Simulation summary

## FeCo₃GeSi₃ in R3, #146
r2SCAN results
net magnetic moment μ: 0.37 μ_B/atom